Simulation summary

Task: estimate the transition-state theory on ωB97M-V//r2SCAN+rVV10 result for the ligand transfer F* + TiBr4 → Br* + TiFBr3, which hands Br to a top Si atom (originally bonded to 3 O and 1 F) on α-cristobalite SiO2(101) with an F coverage of 4.9 nm⁻² (lateral cell area of 1.63 nm²) (remark: r2SCAN+rVV10 missed its lab check on barriers).
Answer: log10 of the reaction rate per free site (s⁻¹) from the gas at 1 Torr and 150 °C -11.8, log10 of the reaction rate per free site (s⁻¹) from the gas at 1 Torr and 250 °C -9.6, log10 of the reaction rate per free site (s⁻¹) from the gas at 1 Torr and 350 °C -8.0, log10 of the rate coefficient in s⁻¹ for crossing the activation barrier from the adsorbed state, 150 °C -3.8, log10 of the rate coefficient in s⁻¹ for crossing the activation barrier from the adsorbed state, 250 °C -0.8 and log10 of the rate coefficient in s⁻¹ for crossing the activation barrier from the adsorbed state, 350 °C 1.2

Q: What does r2SCAN+rVV10 give for GaEt3 adsorbed on amorphous HfO2 with 6.7 F per nm² (undissociated, 0.84 molecules/nm²) (remark: not checked against measurements; one small patch, and a learned potential made the glass; the surface is metastable, as it has a lower form)?
A: The electronic adsorption energy ΔE_ads, exothermic negative is -1.48 eV.

Task: estimate the r2SCAN with HSE06 band edges + a polaron self-interaction correction result for Ag on the Al site (AgAl) in cubic Al8SbAs7 [F-43m, #216] (ordered alloy, 16e, As×4 at 2.48 Å on average) (remark: less sure for a partly filled d or f shell; may be too deep).
Answer: transition level ε(2-/-) measured from the VBM 1.05 eV and transition level ε(2-/-) measured down from the CBM 0.60 eV

Q: What does r²SCAN give for an O atom (bonded to 2 Ga and 1 Zn; 3.16 Å from the defect) at an O vacancy holding two H (charge +2; as one H on metal and a hydroxyl; the missing O was bonded to 2 Ga and 2 Zn; nearest metals Ga at 1.9 Å, Zn at 1.9 Å, Ga at 2.4 Å, Zn at 2.5 Å and Zn at 3.3 Å) in amorphous Ga-Zn-O with Ga:Zn = 2:1 (remark: such values missed their lab check; a learned potential made the glass)?
A: The ¹⁷O quadrupole coupling C_Q (eQV_zz/h) is 5.16 MHz and the electric field gradient asymmetry parameter is 0.81.

Task: estimate the r²SCAN result for an O atom (bonded to 3 In and 1 Zn; 2.76 Å from the defect) at an O vacancy (charge +2; the missing O was bonded to 3 In; nearest metals In at 2.2 Å, In at 2.4 Å, In at 2.7 Å, Zn at 2.9 Å and In at 3.4 Å) in amorphous In-Zn oxide (In:Zn = 5:1) (remark: not checked against measurements; a learned potential made the glass; without the cell's charged background, about 0.2 eV higher per unit of positive charge; with the core hole its sign may differ).
Answer: initial-state oxygen 1s core-electron binding energy minus its mean value in the film without defects 0.09 eV and initial-state ΔBE(O 1s) vs. the same atom without the defect 0.31 eV

Task: estimate the r2SCAN+rVV10//rev-vdW-DF2 result for N2H4 adsorbed on the Rh(100) surface (remark: the same calculation in rev-vdW-DF2 missed its lab check).
Answer: adsorbate binding energy (negative = attractive) -1.89 eV and energy of formation from NH3(g) and H2(g) 0.16 eV

Q: What does r²SCAN give for a H–Si defect pair (H_i–Si_Ga) in zinc-blende GaAs (global-minimum configuration found for each charge state) (remark: the pair may not be bound)?
A: The relaxation volume for q = +2, E_F at the VBM is 12.7 Å³, the charge-state +2 relaxation volume, Fermi level pinned to the conduction band edge is 48.1 Å³, the biaxial strain coefficient of the defect formation energy ((001) plane, tensile positive), lowest value over all orientations, charge state +2, Fermi energy at the valence-band edge is -79 meV/%, the maximum dE_f/dε over defect orientations for biaxial tensile strain in the (001) plane, q = +2, E_F at the VBM is -59 meV/%, the strain sensitivity of the defect formation energy under [110] uniaxial tensile stress, signed minimum over orientations (q = +2, Fermi level at VBM) is -57 meV/% and the max. dE_f/dε over orientations (uniaxial stress ∥ [110], tensile ε > 0, q = +2, E_F = E_VBM) is -19 meV/%.

Task: estimate the optB88-vdW//rev-vdW-DF2 result for the reaction Ru(PhEt)(chd)* → Ru(PhEt)* + chd* on Ru(10-11) (PhEt: ethylbenzene, chd: 1,3-cyclohexadiene) (remark: this method puts whole depositions too far uphill; an adsorbed state has a lower form, perhaps behind a barrier).
Answer: ΔE_rxn (species adsorbed separately) -2.86 eV

Q: What does GGA-PBEsol give for the band of the Si-N stretch of NH2 bonded to Si (one mode per cell) at the reacting site after the step N-H* + SiMe3Cl → N-SiMe2Cl* + CH4 on β-Si3N4(0001) with 6.0 NH2 and 6.0 NH per nm² (1.5 nm² cell) (remark: not checked against measurements; the product may have lower forms)?
A: The surface-normal component of the infrared intensity per cell is 8.6 km/mol.

Q: What does HSE06 give for a Mg–C defect pair (MgAl–CAl) in alpha-Al2O3 [R-3c, #167] (charge +2, spin 1, about C1 symmetry, nucleus: O with 4 Al at 1.86 to 2.03 Å, 2.5 Å from the atom with the most spin)?
A: The ¹⁷O hyperfine coupling (A_xx + A_yy + A_zz)/3 is -8.31 MHz, the anisotropic part b of the ¹⁷O hyperfine interaction (A∥ = a_iso + 2b) is -9.15 MHz, the Voronoi spin population of the atom is 0.102 electrons, the s-projected spin magnetization within the atom's PAW sphere is 0.003 electrons and the PAW-sphere p spin population of the atom is 0.091 electrons.

Q: What does r²SCAN give for a Si–Pt defect pair (Si_i–Pt_Si) in Si-I (spin-polarized, total moment 1 μB at charge state +1 and 0 μB at charge state 0) (remark: it has rearranged away from the named sites; one charge would lose its carrier to a band; depends on the cell's size; such values missed their lab check)?
A: The reorganisation energy λ for q = +1, starting at the q = 0 equilibrium geometry is 0.02 eV, the Huang–Rhys S of the final charge state +1 after a vertical transition at the geometry of charge state 0 is 0.79, the ħΩ (charge +1, +1/0 configuration coordinate) is 19 meV, the reorganisation energy λ for q = 0, starting at the q = +1 equilibrium geometry is 0.03 eV, the Huang–Rhys S of the final charge state 0 after a vertical transition at the geometry of charge state +1 is 1.2 and the ħΩ (charge 0, +1/0 configuration coordinate) is 26 meV.

Task: estimate the rev-vdW-DF2 result for CHOH* dissociating to CH* + OH* on Al/Cu-terminated θ-CuAl2 (101).
Answer: length of the breaking C-O bond in the transition state 2.07 Å, ν_imag of the transition state (magnitude, slab frozen) 271 cm^-1, net Bader charge of the adsorbate at the transition state -1.54 e and ΔZPE‡ (forward) -0.08 eV

Q: What does r2SCAN ΔSCF on HSE06 geometries give for a Si atom (bonded to 1 S at 2.05 Å and 3 Si at 2.30 to 2.41 Å; bonded to the added S; 0.7 Å into the Si from the interface) at a Si dangling bond (backed by three Si, a model of the Pb1 centre) with added S (charge -1; at the interface) in a stack of SiO2/Si(001) interface (remark: atoms' shifts narrowly missed their lab check; one small model of the interface; the frozen core made Si's shifts 12% too large in test molecules)?
A: The Si 2p core-level shift relative to the same atom in the defect-free structure is -0.66 eV.

Task: estimate the ωB97M-V//ωB97X-D3(BJ) result for the gas-phase oxidative addition Ir(EtCp)(CO) + SiH2Cl2 → Ir(SiH2Cl)(EtCp)Cl(CO) (remark: this method missed its lab check on activation energies; a lower saddle may exist; strong spin-orbit coupling is left out).
Answer: ΔH‡(298 K) relative to separated reactants on the triplet surface 13.3 kJ/mol

Q: What does r2SCAN+rVV10 give for a loss peak (mostly the O-H stretch of OH bonded to Ga) in the infrared difference spectrum (after less before, reacting groups only, field normal to the surface, 20 cm-1 line width) of the step O-SiH3* + H2O → O-SiH2(OH)* + H2 (earlier: SiH3(NiPr2) binds at O-H and loses NiPr2 as HNiPr2) on amorphous InGaZnO4 with 6.9 OH per nm² (1.2 nm² cell) (remark: not checked against measurements; one small patch, and a learned potential made the glass; the product may have lower forms)?
A: The IR intensity loss per cell (equivalent single line of the same peak height) is 2.5 km/mol.

Q: What does DD-RSH-CAM give for Se on the O site (SeO) in HfZrO4 [P2_1, #4] (ordered alloy, 2a site coordinated by 2 Zr, 1 Hf and 1 O at an average distance of 2.21 Å)?
A: The transition level ε(2+/4+) measured from the VBM is 1.98 eV, the transition level ε(2+/4+) measured down from the CBM is 4.75 eV, the transition level ε(0/2+) measured from the VBM is 2.77 eV and the transition level ε(0/2+) measured down from the CBM is 3.95 eV.

Task: estimate the DD-RSH-CAM result for interstitial Cu in galena (PbS) [Fm-3m] (remark: a lower state may be missing; this method missed its lab check).
Answer: maximum stable charge state, q_max 1 e and minimum stable charge state 0.00 e

Q: What does RPBE//rev-vdW-DF2 give for the reaction WH2Cp2* + H* → WHCp2* + H2* on W(110) (remark: an adsorbate's ring lies on the surface, and has nearly left its metal; the barrier may be far too high, as the path may not begin at the reactant's lowest pose)?
A: The energy barrier measured from the isolated adsorbed reactants is 1.88 eV.

Q: What does r2SCAN on r2SCAN+rVV10 geometries give for an unsupported 8-cation-layer (101) slab cleaved from ferroelectric o-ZrO2 (Pca21) (polar axis along c, 3 HF adsorbed on each surface per 37 Å² cell) (remark: not checked against measurements; includes the effect of the field from its faces' net charge; the bare film is only metastable; it may have no barrier to the lower form; only metastable)?
A: The binding energy per adsorbed HF relative to the pristine film (negative for favorable binding) is -2.020 eV.

Q: What does HSE06 give for a Si dangling bond (backed by one Ge, one O and one Si) with added OH near the interface of SiO2 on Si0.5Ge0.5(001) strained to Si (0.7 Å from interface 2 on the Si0.5Ge0.5 side) (remark: one site in one model; the site was built around H, so may be tight; a lower structure may be missing; not checked against measurements)?
A: The reaction energy for passivation exchanging atoms with gas-phase O2 and H2, Fermi level at mid-gap of Si0.5Ge0.5, exothermic negative is -3.98 eV and the passivation energy E_pass (H2O in, 1/2 H2 out, negative = exothermic) at midgap Fermi level of Si0.5Ge0.5 is -1.36 eV.

Q: What does LAK with a full core hole on r2SCAN geometries give for an O atom (neighbours In at 2.00 Å (which has 5 O), In at 2.02 Å (5 O), In at 2.07 Å (6 O)) in a-InGaZnO (In:Ga:Zn = 3:1:1) (melt-quench model no. 7, without defects, 1 eV smearing, energy calibration from the experimental ZnO peak position) (remark: such values missed their lab check; a learned potential made the glass)?
A: The O K-edge onset energy (σ = 0.25 Mb) is 531.26 eV, the O K-edge XAS centroid (528–548 eV) is 538.68 eV, the photon energy of the 1st of 3 absorption maxima at the oxygen K edge is 533.1 eV, the photon energy of O K-edge absorption peak 2 of 3 is 539.7 eV and the photon energy at the 3rd of 3 O K-edge absorption maxima is 542.7 eV.

Q: What does r²SCAN give for a Ga atom (with a share of the trapped electrons; neighbours O at 1.87, 1.93 and 2.10 Å; H at 1.82 Å; nearest metal In at 2.77 Å; 1.59 Å from the defect) at an O vacancy holding one H (charge -1; as H on metal; the missing O was bonded to 2 In and 1 Ga; nearest metals Ga at 1.6 Å, In at 1.7 Å, In at 2.4 Å, Zn at 3.3 Å and Zn at 3.7 Å) in amorphous In-Ga-Zn oxide (In:Ga:Zn = 5:1:6) (remark: such values missed their lab check; a learned potential made the glass; it may ionize in a larger cell; metals trap two of the electrons, and in HSE06 such forms are almost never as stable as charge +1)?
A: The ⁷¹Ga C_Q is -10.8 MHz and the electric field gradient asymmetry parameter is 0.58.

Q: What does r2SCAN+rVV10 give for an O vacancy near the interface of nitrided SiO2 on the polar faces of 4H-SiC (5.6 Å into the amorphous SiO2 from interface 1, the Si face, (0001), of 4H-SiC against nitrided SiO2, total charge 0, reaction: Si-Si + HF → Si-F + H-Si) (remark: one path at one site in one model; may include a change elsewhere in the stack; more than one step, with one saddle converged; not checked against measurements)?
A: The activation energy for the reverse reaction, E_a,r is 4.08 eV.

Q: What does PBEsol ΔSCF on r2SCAN+rVV10 geometries give for a C atom (bonded to 3 C and O) of intact adsorbed tBuOH on CoSi2(111) (bare, Si-Co-Si termination) (θ = 0.91 nm⁻²) (remark: not checked against measurements)?
A: The core-level C 1s binding-energy shift (relative to C bonded to O and 3 C in gaseous tBuOH, after adding the adsorbate-free surface's work function) is -0.13 eV.

Task: estimate the harmonic transition-state theory on rev-vdW-DF2 result for Cl transfer from adsorbed TiCl4 to the surface, leaving adsorbed TiCl3, on Si-terminated C54-TiSi2(111) already bearing 3.7 N(CH3)2 per square nanometer (simulation cell of 1.36 nm² in the surface plane) (remark: this method missed its lab check on clean surfaces' barriers; the surface itself rearranges; the layer rearranges into a higher form than its reference, and a lower one may exist; may be too fast, as any rise to the separated fragments isn't counted).
Answer: log10 of the forward rate constant in s⁻¹ at 200 °C -2.5, log10 of the forward rate constant in s⁻¹ at 300 °C -0.2, log10 of the forward rate constant in s⁻¹ at 400 °C 1.4 and log10 of the probability of reaction per impinging gas molecule at 300 °C, provided the layer does not block it -10.1

Task: estimate the rev-vdW-DF2 with HSE06 band edges result for Ni on the Al site (NiAl) in cubic GaAl3P4 [P-43m, #215] (ordered alloy, elemental reference states for all atomic chemical potentials) (remark: not checked against measurements).
Answer: formation energy with the Fermi level at midgap 2.43 eV and preferred defect charge q with the electron chemical potential at mid-gap -1 e

Task: estimate the r²SCAN result for a single Ta atom inserted into an amorphous SiCN:H network with 39 at.% H (charge state +3, ground-state site in each structural model, averaged over models) (remark: the glass is a bond-switching model; an electronic state is unsure).
Answer: atoms-in-molecules (AIM) charge on Ta 2.27 e and net spin magnetization 0.5 μB

Q: What does r2SCAN with a full core hole give for an O atom (neighbours Ga at 1.84 Å (which has 4 O), Ga at 1.90 Å (5 O), In at 2.39 Å (5 O)) in a-InGaZnO (In:Ga:Zn = 1:2:1) (melt-quench model no. 6, without defects, 1 eV smearing, energy calibration from the experimental ZnO peak position) (remark: such values missed their lab check; a learned potential made the glass)?
A: The O K-edge onset energy (σ = 0.25 Mb) is 531.79 eV, the O K-edge XAS centroid (528–548 eV) is 538.34 eV, the photon energy of the 1st of 2 absorption maxima at the oxygen K edge is 534.9 eV and the photon energy of O K-edge absorption peak 2 of 2 is 543.7 eV.

Task: estimate the HSE06 ΔSCF on r2SCAN+rVV10 geometries result for a surface O atom (bonded to 2 Ga, and to C of the adsorbate; 0.1 Å above the adsorbate-free surface's top heavy atom) beside intact adsorbed Mo(CO)6 on bare (010) β-Ga2O3 (θ = 0.73 nm⁻²) (remark: its lab check passed, but had no case like this; the surface is metastable, as it has a lower form).
Answer: binding energy E_b of the oxygen 1s level with respect to the vacuum level of the surface without adsorbates (calibrated to one measured line) 538.32 eV and O 1s binding energy shift relative to the substrate peak 2.03 eV

Task: estimate the TASK on r2SCAN geometries result for cubic ZnS (F-43m) with Br/(Br+S) = 3.12% (8.0×10²⁰ cm⁻³) (non-SOC calculation, ordered array of neutral impurities, host at its undoped r2SCAN lattice constants) (remark: the same calculation in HSE06 missed its lab check; the sampled k-points may miss some valleys).
Answer: m*_e,opt 0.485 m0 and intraband plasma frequency 1.51 eV

Q: What does HSE06 on r2SCAN geometries give for an In atom (bonded to 6 O at 2.05 to 2.49 Å) in amorphous In-Ga-O with In:Ga = 3:1 (sample 7, generated by quenching, no defect introduced) (remark: such values missed their lab check, which had only other elements; a learned potential made the glass)?
A: The ¹¹⁵In quadrupolar coupling constant C_Q is -217 MHz.

Q: What does LDA give for an SnS-type monolayer of GeSe (at -2% strain along the zigzag axis with the other axis held, in a form that is relaxed from a start with the two planes slid opposite ways, and the metals close together between the chalcogens, on the polar form's lattice) (remark: not checked against measurements)?
A: The total-energy difference E − E(polar) is 84.36 meV per 4-atom cell.